Simulation summary

We ran PBE0-D3(BJ) on r2SCAN+rVV10 geometries on the reaction Si-N + H2O → Si-OH + H-N of one molecule with one Si-N bond in amorphous Si<sub>28</sub>B<sub>24</sub>N<sub>54</sub>C<sub>8</sub>H<sub>10</sub> cell representing SiBCN with 8 at.% H (at one 1.74 Å bond picked as typical, with the attacked Si bonded to 4 N, and the leaving N to 1 B and 2 Si at angles of 116° and 121° to the bond) (remark: the glass is a bond-switching model; this glass's gap and easiest reactions may be those of defects; the attacked bond doesn't fully break) and found that its computed gap of the cell at Γ (at the transition state) is 4.16 eV and its computed gap of the cell at Γ (in the product) is 4.18 eV.